DFT results

| compound | space group | case | method | remark | formation energy [eV/atom] |
|---|---|---|---|---|---|
| ThOHCl | R-3m, rhombohedral | - | rVV10 | - | -2.50 |
| CrMo2W | P4mm, tetragonal | - | r2SCAN meta-GGA | - | 0.11 |
| Sc4STe5 | C2/m, monoclinic | - | HSE06 hybrid DFT | doubtful: it includes the strain energy of another functional's geometry | -1.47 |
| Ge2Bi2Se5 | P-3m1, trigonal | two-dimensional crystal, 1 layer | MS0 | doubtful: it includes the strain energy of another functional's geometry | -0.23 |
| Au2BaF12 | P-4m2, tetragonal | - | rev-vdW-DF2 | - | -1.59 |
| Pt2HfScLa | I-4m2, tetragonal | - | HSE06 hybrid DFT | - | -1.09 |
| Ni7PdFe4 | P-1, triclinic | - | DFT (PBEsol) | - | -0.01 |
| InSb3S6 | P21/m, monoclinic | two-dimensional crystal, 1 layer | DFT-LDA | doubtful: it includes the strain energy of another functional's geometry | -0.26 |
| Fe2La2P2N | C2/m, monoclinic | - | DFT (PBEsol) | - | -1.17 |
| Zn2PbCs2S4 | C2/m, monoclinic | - | r²SCAN+SOC | doubtful: it includes the strain energy of another functional's geometry | -1.06 |
| Sn2Pb5Cd3Se4Te6 | C2, monoclinic | - | PET-OMAD-S (machine-learned potential) | - | -0.37 |
| Ru4Ca3BaO12 | Pm, monoclinic | - | SevenNet-0 (machine-learned potential) | - | -1.79 |